DFT results

We ran rev-vdW-DF2 on the band of the symmetric Hf-O stretch of O bonded to two Hf (mixed with the symmetric Hf-O stretch of OH bonded to two Hf; one mode per cell) at the reacting site after the step Hf-O-H* + HfCl4 → Hf-O-HfCl3* + HCl (earlier: HfCl4 binds at O-H and loses Cl as HCl, then H2O replaces the grafted group's Cl with OH, releasing HCl (three times)) on OH-terminated α-cristobalite SiO$_2$(101) with 4.9 single Si-OH groups per nm² (1.6 nm² cell) (remark: such values missed their lab check in r2SCAN+rVV10; the product may have lower forms; less sure, as it couples to atoms that were held) and found that its harm. freq. is 610 cm⁻¹.